Simulation summary

Compound; Space group; Theory; Result
tetragonal Lu4Ga2O; I4/mmm; DFT-r2SCAN; "crystal density 9.61 g/cm3; E_coh 4.95 eV atom⁻¹; total density of states (TDOS) at E_F 0.167 per eV per atom"
orthorhombic PaOClF2; Pnma; r2SCAN+rVV10; E_f -3.52 eV atom⁻¹
KIF4; I4/mcm; an optimally tuned hybrid (PBE-based); "tuned short-range exact-exchange admixture 64.2 %; quadratic spread of the Wannier function used to tune the functional 2.95 Å²"
tetragonal MgMnGe; P4/nmm; DFT-r2SCAN; "crystal density 4.79 g/cm3; E_coh 3.24 eV atom⁻¹; total density of states (TDOS) at E_F 0.286 per eV per atom"